DFT (r2SCAN) predicts that Ni2AlZr2N5 in Pc has a magnetization M of 0.10 μB per atom.
r²SCAN+rVV10 gives V4SbTe3 in P63/mmc a magnetization M of 0.00 μB per atom.
DFT (r2SCAN) predicts that CrCoRuSi in F-43m has a magnetization M of 0.75 μB per atom.
r²SCAN+rVV10 gives ZnSeF6 in R-3 a magnetization M of 0.00 μB per atom.
r²SCAN+U gives CrTiO3 in P-1 a magnetization M of 0.00 μB per atom.
DFT-PBEsol predicts that Cu5Ga3 in Pmm2 has a magnetization M of 0.00 μB per atom.
DFT (r2SCAN) gives ZrGe2N4 in Pnma a magnetization M of 0.00 μB per atom.
DFT (r2SCAN) predicts that rock-salt NbC in Fm-3m has a magnetization M of 0.00 μB per atom.
DFT (r2SCAN) predicts that Ni11S24 in P2/m (remark: the magnetic order is undecided) has a magnetization M of 0.00 μB per atom.
DFT (r2SCAN) predicts that CoSnSi2 in P-3 has a magnetization M of 0.00 μB per atom.
DFT (r2SCAN) predicts that Mn2CoZn in P4/mmm has a magnetization M of 2.18 μB per atom.
DFT (r2SCAN) gives Sr7Sc6TiO18 in R-3 a magnetization M of 0.00 μB per atom.